Calculated properties

r2SCAN run on rhombohedral ZrYN₂ [R3̄m, No. 166] finished: wavenumber shift per unit pressure of the highest-lying mode = 3.7 cm-1/GPa, −d ln ω_max/d ln V = 1.47, minimum Grüneisen coefficient of vibrational modes with wavenumbers of at least 50 cm-1 = 1.47, B0 = 215 GPa